DFT results

Crystal; Symmetry; System; Method; Calculated energy gap [eV]
LiAuH2; #166; (11-20) face, 4.7-Å-thick slab; HSE12; 2.7